r2SCAN meta-GGA run on Tb3Mn2C6 [P63/m] finished: percent change in lattice parameter a per 1% change in volume = 0.32, percent expansion of the c axis for 1% volume expansion = 0.36
r2SCAN meta-GGA run on Cu2MgSiSe3S [Cm, #8] finished: percent change in lattice parameter a per 1% change in volume = 0.29, relative change in lattice constant b (%) for a volume expansion of 1% = 0.30, percent expansion of the c axis for 1% volume expansion = 0.36
r2SCAN meta-GGA run on SrAu2Ge2 [I4/mmm, #139] finished: percent change in lattice parameter a per 1% change in volume = 0.38, percent expansion of the c axis for 1% volume expansion = 0.25
r2SCAN meta-GGA run on Gd3RuO7 [Cmc21, #36] finished: percent change in lattice parameter a per 1% change in volume = 0.13, relative change in lattice constant b (%) for a volume expansion of 1% = 0.67, percent expansion of the c axis for 1% volume expansion = 0.20
r2SCAN meta-GGA run on Ba4Ir3NbO12 [R-3m, #166] finished: percent change in lattice parameter a per 1% change in volume = 0.38, percent expansion of the c axis for 1% volume expansion = 0.24
r2SCAN meta-GGA run on orthorhombic dimanganese boride (remark: In frozen waves, with the same functional and other k-points, the mode nearest to the one at 73 cm⁻¹ lies at 84, so that frequency is doubtful) finished: percent change in lattice parameter a per 1% change in volume = 0.30, relative change in lattice constant b (%) for a volume expansion of 1% = 0.34, percent expansion of the c axis for 1% volume expansion = 0.36
r²SCAN+rVV10 run on γ-selenium dioxide finished: percent change in lattice parameter a per 1% change in volume = 0.13, relative change in lattice constant b (%) for a volume expansion of 1% = 0.17, percent expansion of the c axis for 1% volume expansion = 0.70
r2SCAN meta-GGA run on Ba2Al2O5 [Imma] finished: percent change in lattice parameter a per 1% change in volume = 0.28, relative change in lattice constant b (%) for a volume expansion of 1% = 0.43, percent expansion of the c axis for 1% volume expansion = 0.29
r2SCAN meta-GGA run on Hf5Ge3 [P63/mcm, #193] finished: percent change in lattice parameter a per 1% change in volume = 0.31, percent expansion of the c axis for 1% volume expansion = 0.38
r2SCAN meta-GGA run on ε1-Cu3Ge [Pmmn] finished: percent change in lattice parameter a per 1% change in volume = 0.29, relative change in lattice constant b (%) for a volume expansion of 1% = 0.36, percent expansion of the c axis for 1% volume expansion = 0.35
r²SCAN+U run on aeschynite-type YCrWO6 finished: percent change in lattice parameter a per 1% change in volume = 0.40, relative change in lattice constant b (%) for a volume expansion of 1% = 0.32, percent expansion of the c axis for 1% volume expansion = 0.28
r²SCAN+rVV10 run on AgCd2InS4 [I-42m, #121] finished: percent change in lattice parameter a per 1% change in volume = 0.32, percent expansion of the c axis for 1% volume expansion = 0.35
r2SCAN meta-GGA run on Ca2BiO2(AsO4) [Cmc21, #36] finished: percent change in lattice parameter a per 1% change in volume = 0.31, relative change in lattice constant b (%) for a volume expansion of 1% = 0.59, percent expansion of the c axis for 1% volume expansion = 0.09
r2SCAN meta-GGA run on BaGe4O9 [P321] finished: percent change in lattice parameter a per 1% change in volume = 0.36, percent expansion of the c axis for 1% volume expansion = 0.28
r²SCAN+U run on 2H-BaNiO3 [P63/mmc] finished: percent change in lattice parameter a per 1% change in volume = 0.37, percent expansion of the c axis for 1% volume expansion = 0.25
r2SCAN meta-GGA run on V5Se4 [C2/m, #12] finished: percent change in lattice parameter a per 1% change in volume = 0.39, relative change in lattice constant b (%) for a volume expansion of 1% = 0.25, percent expansion of the c axis for 1% volume expansion = 0.47
r2SCAN meta-GGA run on lithium peroxide (Li2O2) [C2/m, #12] finished: percent change in lattice parameter a per 1% change in volume = 0.38, relative change in lattice constant b (%) for a volume expansion of 1% = 0.30, percent expansion of the c axis for 1% volume expansion = 0.30
r²SCAN+U run on Y2MnCrO6 [P21/c] finished: percent change in lattice parameter a per 1% change in volume = 0.35, relative change in lattice constant b (%) for a volume expansion of 1% = 0.32, percent expansion of the c axis for 1% volume expansion = 0.31
r2SCAN meta-GGA run on CaGa2Al2 [I4/mmm, #139] finished: percent change in lattice parameter a per 1% change in volume = 0.36, percent expansion of the c axis for 1% volume expansion = 0.27
r2SCAN meta-GGA run on HoNi4P2 [P42/mnm, #136] finished: percent change in lattice parameter a per 1% change in volume = 0.37, percent expansion of the c axis for 1% volume expansion = 0.26
r2SCAN meta-GGA run on MoB3 [R-3m] finished: percent change in lattice parameter a per 1% change in volume = 0.28, percent expansion of the c axis for 1% volume expansion = 0.43
r2SCAN meta-GGA run on Ga2Ge2O7 [P21/c, #14] finished: percent change in lattice parameter a per 1% change in volume = 0.21, relative change in lattice constant b (%) for a volume expansion of 1% = 0.32, percent expansion of the c axis for 1% volume expansion = 0.52
r2SCAN meta-GGA run on SrAuSi3 [I4mm, #107] (remark: In frozen waves, with the same functional and other k-points, the mode nearest to the one at 375 cm⁻¹ lies at 356, so that frequency is doubtful) finished: percent change in lattice parameter a per 1% change in volume = 0.34, percent expansion of the c axis for 1% volume expansion = 0.32
r2SCAN meta-GGA run on LaNiSn [Pnma, #62] finished: percent change in lattice parameter a per 1% change in volume = 0.21, relative change in lattice constant b (%) for a volume expansion of 1% = 0.27, percent expansion of the c axis for 1% volume expansion = 0.52
r2SCAN meta-GGA run on CaZnTi2O6 [C2/c, #15] finished: percent change in lattice parameter a per 1% change in volume = 0.33, relative change in lattice constant b (%) for a volume expansion of 1% = 0.42, percent expansion of the c axis for 1% volume expansion = 0.24
r2SCAN meta-GGA run on Co3Ni4 [I4/mmm] finished: percent change in lattice parameter a per 1% change in volume = 0.33, percent expansion of the c axis for 1% volume expansion = 0.35
r²SCAN+rVV10 run on AgGaTe2 [I-42d] finished: percent change in lattice parameter a per 1% change in volume = 0.31, percent expansion of the c axis for 1% volume expansion = 0.37
r2SCAN meta-GGA run on Sc2TiO5 [Cmc21] finished: percent change in lattice parameter a per 1% change in volume = 0.29, relative change in lattice constant b (%) for a volume expansion of 1% = 0.32, percent expansion of the c axis for 1% volume expansion = 0.39
r2SCAN meta-GGA run on SrGaSn [P63/mmc] finished: percent change in lattice parameter a per 1% change in volume = 0.21, percent expansion of the c axis for 1% volume expansion = 0.58
r2SCAN meta-GGA run on YMnSi [P4/nmm, #129] finished: percent change in lattice parameter a per 1% change in volume = 0.34, percent expansion of the c axis for 1% volume expansion = 0.31
r2SCAN meta-GGA run on Zr3N2 [Immm, #71] finished: percent change in lattice parameter a per 1% change in volume = 0.35, relative change in lattice constant b (%) for a volume expansion of 1% = 0.27, percent expansion of the c axis for 1% volume expansion = 0.39
r2SCAN meta-GGA run on Y3ScO6 [Cmc21, #36] finished: percent change in lattice parameter a per 1% change in volume = 0.39, relative change in lattice constant b (%) for a volume expansion of 1% = 0.33, percent expansion of the c axis for 1% volume expansion = 0.28